Calculated properties

Formula	Method	Remark	log10 of the high-pressure-limit rate constant (cm³ molecule⁻¹ s⁻¹) at 100 °C	log10 of the high-pressure-limit rate constant (cm³ molecule⁻¹ s⁻¹) at 200 °C	log10 of the high-pressure-limit rate constant (cm³ molecule⁻¹ s⁻¹) at 300 °C	log10 of the high-pressure-limit rate constant (cm³ molecule⁻¹ s⁻¹) at 400 °C
ligand redistribution MoO$_{2}$I$_{2}$(g) + Al(C$_{2}$H$_{5}$)$_{3}$(g) → MoO$_{2}$(C$_{2}$H$_{5}$)I(g) + Al(C$_{2}$H$_{5}$)$_{2}$I(g)	transition-state theory with Eckart tunneling on r2SCAN-D4//ωB97X-D3(BJ)	not checked against measurements; overstated, as the saddle lies below the reactants	-10.4	-11.7	-12.5	-13.1